LDA gives MgYNO (Pmc21) a calculated band gap of 1.43 eV.
optB88-vdW gives ThLi2GeSe4 (P2/m) (on the lattice of Li2ThSnSe4) a calculated band gap of 1.47 eV.